With r2SCAN+rVV10, we obtain for Pd$_2$P in Fm-3m a formation energy of -0.43 eV atom⁻¹.

With SevenNet-l3i5 (machine-learned potential), we obtain for SrLaAg$_2$Si$_2$ in P-3m1 (remark: without LO-TO splitting) a top zone-centre optical mode of 221 cm-1.